Mg$_{2}$VO$_{3}$ [Immm], at 600 kelvin by r2SCAN+U -> 100 × F$_{cubic}$/F$_{harmonic}$ at classical thermal displacements 20, 4ph percentage of the scattering rate of heat-carrying modes 13, percentage of κ$_{lat}$ carried by phonon coherences 3